[CCSD(T)//PBE0-D3(BJ)] gas-phase reaction MoCp(CO)2(NO) → Mo(CO)2(NO) + Cp (remark: not checked against measurements; a large T1 diagnostic; the program warned about an electronic state): bond dissociation enthalpy at 298 K = 539.3 kJ/mol